At the hybrid DFT (HSE06) level, monoclinic BaSrLaTaO6 in Cm (-3% uniaxial strain along [001]) shows a me* of 0.75 mₑ.
At the DFT (LDA) level, monoclinic C10H8BrN3O2 in P2_1/m (remark: doubtful) shows a me* of 9.25 mₑ.